At the r2SCAN+rVV10 level, MnPt3Te8 (R-3m) shows a zz component of the Pt electric-field-gradient tensor in its principal axis system of -6.59 ×10²¹ V/m² and an EFG asymmetry parameter η at the Pt site of 0.97. According to r2SCAN, Sr2PtCu (Amm2) has a zz component of the Pt electric-field-gradient tensor in its principal axis system of 14.7 ×10²¹ V/m² and an EFG asymmetry parameter η at the Pt site of 0.51.